NpTc2Al (Fm-3m, cubic)
functional: r²SCAN
theoretical density: 11.64 g/cm³
energy relative to competing phases: 49 meV/atom
cohesive energy Ec: 5.41 eV per atom
total density of states (TDOS) at EF: 1.06 per eV per atom

villiaumite (NaF)
functional: HSE06
calculated smallest direct gap: 8.47 eV
theoretical density: 2.80 g/cm³
expt.: band gap 12.0 eV (NaCl structure, approximate value), density 2.79 g/cm³ (villiaumite, cubic)